{"formula": "4H-SiC", "xc": "r²SCAN", "maximum phonon wavenumber [1/cm]": 978, "highest long-wavelength LO phonon frequency ωLO [1/cm]": 978, "average phonon wavenumber [1/cm]": 602, "Debye temp. (from avg. phonon frequency) [K]": 1156, "largest gap in the phonon spectrum [1/cm]": 109, "ZPE [meV per atom]": 112.0, "experiment": "Debye temperature 1300 K (4H, 300 K); SiC (β, F-43m): zone-centre LO phonon 970 cm⁻¹"}
{"formula": "ZnS", "sg": "P3m1, no. 156", "xc": "r²SCAN", "maximum phonon wavenumber [1/cm]": 343, "average phonon wavenumber [1/cm]": 213, "Debye temp. (from avg. phonon frequency) [K]": 409, "largest gap in the phonon spectrum [1/cm]": 64, "ZPE [meV per atom]": 39.6, "mass-specific isochoric heat capacity at 298 K [J g⁻¹ K⁻¹]": 0.462, "experiment": "ZnS (zincblende, F-43m): Debye temperature 315 K"}
{"formula": "Cd2SnSiAs4", "sg": "I-42m, no. 121", "xc": "r²SCAN+rVV10", "remark": "may be too low, without LO-TO splitting", "maximum phonon wavenumber [1/cm]": 400}
{"formula": "Li2Cu2O(SO4)2", "sg": "P42", "xc": "r²SCAN", "maximum phonon wavenumber [1/cm]": 1234, "average phonon wavenumber [1/cm]": 469, "Debye temp. (from avg. phonon frequency) [K]": 900, "largest gap in the phonon spectrum [1/cm]": 310, "ZPE [meV per atom]": 87.3, "mass-specific isochoric heat capacity at 298 K [J g⁻¹ K⁻¹]": 0.719}